Compound  Space group  Theory  Result
Hf2Rh3Ga  P-3m1  r²SCAN  CIE L* 67; redness (a*) 2; CIELAB yellow-blue coordinate b* -5; CIELAB chroma C* 5
U5Re3C8  P4/mbm  r²SCAN  absorption cross section per unit volume of a small sphere in water from 400 to 700 nm 12 μm²/μm³; absorption cross section per unit volume of a small sphere in water from 700 to 1350 nm 4.8 μm²/μm³
RbCoAsF6  P1  r2SCAN+U shifted to the HSE06 gap  static refractive index n(0) 1.49; optical dielectric constant 2.21; index of refraction at 589 nm 1.50; optical birefringence (λ → ∞) 0.034; double refraction for 589 nm light 0.037; Abbe value 52
Sm2O2CN2  P-3m1, #164  r²SCAN  electron eff. mass (ab plane) 0.71 m_e; electron effective mass along c 1.5 m_e
Sc4AsO2  Cccm, #66  r²SCAN  As-site V_zz 3.22 ×10²¹ V/m²; EFG asymmetry parameter η at the As site 0.50; magnitude of the As quadrupole coupling constant 24.2 MHz; highest ν_NQR(As) 12.6 MHz; O-site V_zz 0.32 ×10²¹ V/m²; EFG asymmetry parameter η at the O site 0.74
C6H12O4  P2/c  r2SCAN+rVV10  formation enthalpy -0.3 eV/atom
K3MgH5  I4/mcm  r2SCAN shifted to the HSE06 gap  refractive index for 589 nm light polarised normal to the c axis 1.65; refractive index n_c at 589 nm 1.66
C8H9F2N3O4  P21  r2SCAN+rVV10  shortest H–O distance 0.97 angstrom; shortest H–N distance 1.03 angstrom; shortest C–H distance 1.08 angstrom; shortest C–O distance 1.22 angstrom; shortest C–N distance 1.29 angstrom; d_NN(N–N) 1.34 angstrom
Rh3RuZr4  I4/mmm, #139  r²SCAN  real part of the dielectric function at 633 nm -1.3; dielectric loss factor ε″ at 633 nm wavelength 15
alluaudite-type KCu4As3O12  -  r2SCAN shifted to the HSE06 gap  direct optical absorption onset E_onset at 1 μm⁻¹ 3.86 eV; calculated absorption edge offset above E_g 0.06 eV; direct optical absorption onset E_onset at 10 μm⁻¹ 4.15 eV; α at 589 nm (direct transitions only) 0.00 per μm; ideal solar conversion efficiency of a 0.5 micron thick PV cell without phonon-assisted absorption 0.1 %
Ir2SmSi2  P4/nmm, #129  r²SCAN  G 72.7 GPa; Young's modulus 194 GPa; Poisson's ratio ν 0.33; mass density 11.6 g/cm^3; bulk modulus (K) 190 GPa; universal anisotropy index (5G_V/G_R + K_V/K_R − 6) 0.05
Sn2PdFeTa2  I-42d, #122  r2SCAN + spin-orbit coupling  VB spin splitting 34 meV; valence-band spin-splitting coefficient α 0.17 eV Å; conduction band spin-splitting energy 7 meV